Crystal & Symmetry & Functional & Remark & Magnetic moment [μ_B/atom] \\
\hline
AcB3C3 & Pm-3n & HSEsol & - & 0.00 \\
Ga2Mn2S5 & P-3m1 & r²SCAN+rVV10 & - & 0.00 \\
HgMg38S39 & P4 & r2SCAN & - & 0.00 \\
Li11Ti6O18 & P21/m & r²SCAN+U & the magnetic order is undecided & 0.02 \\
CsNi12Ge4Te8 & P-6m2 & r²SCAN+rVV10 & - & 0.00 \\
Pt2Si3 & P-4m2 & r2SCAN & - & 0.00 \\
Cs2Ge4Li2O15Ta2 & R32 & r2SCAN & - & 0.00 \\
C3HfNTaTi2 & R3m & r2SCAN & - & 0.00 \\
Na5TlC12(BH4)2 & P-3m1 & r2SCAN & - & 0.00 \\
Ti8C7 & P4332 & r2SCAN & - & 0.00 \\
AsBiO6Si & P312 & r2SCAN & - & 0.00 \\
BPd4 & C2/c & r2SCAN & - & 0.00 \\
Sn5Sb2Te2 & P-3m1 & r²SCAN+rVV10 & - & 0.00 \\
ClGeHSi & P3m1 & r2SCAN & - & 0.00 \\
F16SeW3 & P1 & r²SCAN+rVV10 & - & 0.00 \\
CsC6 & R-3m & r2SCAN & - & 0.00 \\